Cs<sub>2</sub>BaPb<sub>4</sub> [Cmcm, orthorhombic] by r²SCAN → calculated band gap 0.00 eV
K<sub>2</sub>ReBr<sub>5</sub>Cl [I4mm, tetragonal] by r2SCAN+rVV10 → energy above the hull (EAH) 6 meV per atom, cohesive energy of the solid 3.31 eV/atom, mass density 4.36 g/cm3, formation energy per atom including spin-orbit coupling -1.238 eV/atom
BaLaNi2P2 [P-3m1] by r²SCAN → average volume of barium atoms by Bader partitioning 25.6 Å³, average volume of lanthanum atoms by Bader partitioning 20.7 Å³, average volume of nickel atoms by Bader partitioning 15.9 Å³, average volume of phosphorus atoms by Bader partitioning 22.7 Å³
Hf<sub>3</sub>Ag<sub>4</sub> [I4/mmm, tetragonal] by r²SCAN → Fermi-level density of states g(E<sub>F</sub>) in the presence of SOC 0.32 per eV per atom
YNi<sub>3</sub>Si<sub>2</sub> [P6<sub>3</sub>/mmc, hexagonal] by r²SCAN → average volume of yttrium atoms by Bader partitioning 15.1 Å³, average volume of nickel atoms by Bader partitioning 13.3 Å³, average volume of silicon atoms by Bader partitioning 15.1 Å³
silicon disulfide [P2<sub>1</sub>/c, monoclinic] by r2SCAN+rVV10 shifted to the HSE06 gap → real part of the refractive index at 589 nm with the electric field 8° off the a axis 2.15, b-axis refractive index at 589 nm 2.27, RI at 589 nm (close to the ab-plane normal) 2.30
Ba<sub>12</sub>MgAg<sub>6</sub> [Im-3, cubic] by r²SCAN → magnetization M 0.11 μB per atom
Rb<sub>2</sub>NaScAt<sub>6</sub> [Fm-3m, cubic] by r2SCAN shifted to the HSE06 gap + SOC → optical absorption coefficient for vertical transitions at a wavelength of 589 nm 0.00 per μm, ideal solar cell efficiency for a 0.5 μm thick absorber with direct absorption only 12.5 %